At the revPBE level, Sc2SiGeO7 (Cm) (remark: doubtful: it includes the strain energy of another functional's geometry) shows an energy relative to the composition-weighted average of Sc2Si2O7 and Sc2Ge2O7 in their C2/m forms of 6.890 meV/atom.